First-principles data

DFT-r2SCAN gives the (110) surface of β-Cu2P2O7 [C2/m] (ending in O over O and Cu) an outer atoms move out from slab middle (O) of -0.01 Å.
DFT-r2SCAN gives the (001) surface of K2U3O8(IO3)4 [P-1] (ending in OI (out of O3I) over 2 O (out of O3I) and I) an outer atoms move out from slab middle (O) of 0.34 Å and an outer atoms move out from slab middle (I) of 0.11 Å.
r2SCAN+rVV10 gives the (100) surface of CaB2O(OH)6·2H2O [P-1] (ending in H over O) an outer atoms move out from slab middle (H) of 0.26 Å.
DFT-r2SCAN predicts that a (110) slab of clinopyroxene CaMgGe₂O₆ (outermost layer O, subsurface Ca) has an outer atoms move out from slab middle (O) of -0.03 Å.
DFT-r2SCAN gives a (112̄0) slab of 6H-perovskite Ba₃MgIr₂O₉ (outermost layer 3 O, subsurface Ba₃MgIr₂O₃) an outer atoms move out from slab middle (O) of -0.08 Å.
r2SCAN+rVV10 gives the (111) surface of Ba3SiI2 [Fddd] (ending in Ba over I) an outer atoms move out from slab middle (Ba) of -0.30 Å.
DFT-r2SCAN gives a (010) slab of Mn₃Ni₂RhP₃ [Amm2, orthorhombic] (outermost layer Mn, subsurface P) an outer atoms move out from slab middle (Mn) of -0.12 Å.
DFT-r2SCAN predicts that the (11-20) surface of Mg3MnH7 [P63/mmc] (ending in half a plane of H over Mg3MnH3) has an outer atoms move out from slab middle (H) of -0.02 Å.